Pt1 S2 Se2 Sn1 in #10, 2D sheet, 2-layer by rev-vdW-DF2 (remark: doubtful) → hole mass (harmonic mean over directions) 0.743 m_e
Mo4 S3 Se2 Te3 in #8, neutral Mo vacancy defect (next to 1 S, 2 Se and 3 Te), 24-atom supercell, referenced to the pure elements by DFT (LDA) → formation energy 3.60 eV